First-principles data

- a shorted capacitor of polar (Pca21) Hf0.5Zr0.5O2 (001) between Mo(110) electrodes, 8 cation planes thick, ordered alloy, bcc Mo strained to fit the film, abrupt single-domain model, polarization counted from cubic fluorite, with 1/2 O removed and 1/2 N added for each outermost cation at its top interface, polarized toward the top interface, at the interface that the polarization points toward: r²SCAN+rVV10 (remark: not checked against measurements) distance from the film's outermost cations to the electrode's first plane 2.49 Å, buckling of the electrode's first plane 0.45 Å, Bader charge of the nearer half of the electrode 1.55 e/nm², mean Bader charge of the film's outermost N -1.54 e, mean Bader charge of the film's outermost O -1.27 e, greatest height of the film's N beyond its outermost cations 1.16 Å
- a shorted capacitor of tetragonal (P4mm) KNbO3 (001) between Pt(001) electrodes, 17 cation planes thick, ending in KO, fcc Pt strained to fit the film, abrupt single-domain model, at the interface that the polarization points away from: r²SCAN+rVV10 (remark: not checked against measurements) distance from the film's outermost cations to the electrode's first plane 2.56 Å, buckling of the electrode's first plane 0.46 Å, Bader charge of the nearer half of the electrode 1.20 e/nm², mean Bader charge of the film's outermost O -1.05 e, greatest height of the film's O beyond its outermost cations 0.34 Å